- Y8RuCu2, (110) film, about 10 Å thick (on the ordered crystal's own axes), with Lu for the outermost Y: r2SCAN (remark: doubtful) electron work function 3.00 eV